Computed values

crystal	symmetry	case	functional	result
NZr	P-62m	+1.2% isotropic strain within the (0001) plane	PET-OMAD-S (machine-learned potential)	strain energy E_s 4.976 meV atom⁻¹; average in-plane normal stress (+ tensile, − compressive) 5.057 GPa
Ga4C3	R-3m	-1.6% biaxial strain in the (0001) plane	PBEsol	strain energy E_s 8.378 meV atom⁻¹; average in-plane normal stress (+ tensile, − compressive) -7.071 GPa
PbSeSn4Te4	I4mm	(100) plane strained biaxially by +3%, remaining dimensions unchanged	LDA	strain energy E_s 14.19 meV atom⁻¹; average in-plane normal stress (+ tensile, − compressive) 2.331 GPa
Ba3OS2	P-3m1	+2.4% uniaxial strain along [1-100], other dimensions held	PBEsol	strain energy E_s 3.478 meV atom⁻¹; uniaxial stress (+ tensile, − compressive) 1.622 GPa
Pb4SSe2Te	P4/mmm	+1% biaxial strain in the (001) plane	PBEsol	strain energy E_s 2.301 meV atom⁻¹; average in-plane normal stress (+ tensile, − compressive) 1.261 GPa
scheelite-type CaMoO4	I41/a	-1% uniaxial strain along [001]	PBEsol	strain energy E_s 0.421 meV atom⁻¹; uniaxial stress (+ tensile, − compressive) -1.065 GPa
Ba2CaO3	C2/c	+3.6% [001]/[010] shear strain	r2SCAN	strain energy E_s 2.082 meV atom⁻¹; τ 0.908 GPa
wurtzite ZnS	P63mc	-3% uniaxial strain along [1-100]	PBEsol	strain energy E_s 5.529 meV atom⁻¹; uniaxial stress (+ tensile, − compressive) -2.763 GPa
Cl2PtS2	C2/m	uniaxial [010] strain of +0.8%	rVV10	strain energy E_s 0.400 meV atom⁻¹; uniaxial stress (+ tensile, − compressive) 0.752 GPa
ordered Si0.5Ge0.25Sn0.25	Fmm2	uniaxial [001] strain of +1.5%, laterally clamped	GFN1-xTB (tight binding)	strain energy E_s 1.693 meV atom⁻¹; uniaxial stress (+ tensile, − compressive) 1.391 GPa
AgGa2LiS4	I-42m	-1.2% isotropic strain within the (001) plane	LDA	strain energy E_s 1.581 meV atom⁻¹; average in-plane normal stress (+ tensile, − compressive) -1.090 GPa
Sc2S2Te	Immm	+4.5% biaxial strain in the (100) plane, other dimensions held	r2SCAN	strain energy E_s 39.44 meV atom⁻¹; average in-plane normal stress (+ tensile, − compressive) 4.950 GPa